Compound, Symmetry, Case, Functional, Computed band gap [eV]
tetragonal Au6CuIn2(001) surface, P42/mnm, 4.0 Å slab, r2SCAN, 0.00
monoclinic Ba2Ag2S2Se(001) surface, C2/m, 17.8 Å slab, rev-vdW-DF2, 1.08
monoclinic Na4AlGa3P4H4, Cm, -, r2SCAN, 2.38
trigonal ordered Rb0.5K2.5As(11-20) surface, P3m1, 11.5 Å slab, HSE06, 0.38
CeCoGeH, P4/nmm, -, HISS, 0.00
hexagonal BaCuAs, P-6m2, -, HSE06, 0.67
tetragonal Fe5Co3PdNi(110) surface, P4mm, 5.7 Å slab, HSE06, 0.00
monoclinic TaNbCl6Br2, C2, -, OFR2, 1.18